## rhombohedral CsK(BH4)2 in R-3m
r²SCAN's bands fitted to HSE06's (with spin-orbit coupling) results
SOC-included HSE06 gap of the input bands: 6.98 eV

## monoclinic Tl2BiSbTe4 in P2/m
r²SCAN+rVV10 results
κ_ph,a (300 K, r2SCAN BTE): 1.12 W m-1 K-1
component of the lattice thermal conductivity tensor along b at 300 K (DFT-r2SCAN, BTE): 1.16 W m-1 K-1
κ_L along c at 300 K (r2SCAN-BTE): 0.88 W m-1 K-1
Λ at κ_cum/κ_L = 0.5 (r2SCAN phonon BTE, 300 K): 10.9 nm
direction-averaged phonon thermal conductivity of the isotopically pure crystal at 300 K from the Boltzmann transport equation with r2SCAN: 1.04 W m-1 K-1
four-phonon (4ph) share of scattering among the phonons responsible for heat transport at 300 K from the Peierls–Boltzmann equation in r2SCAN: 15.0 %

## trigonal GeSb4Se7 in P-3m1
r²SCAN+rVV10 results
volume: 26.3 Å^3/atom

## MgBeSi2P4 in I-4
r²SCAN results
lattice contribution to the thermal conductivity at 300 K, maximized over direction (Boltzmann equation, r2SCAN functional): 36.99 W m-1 K-1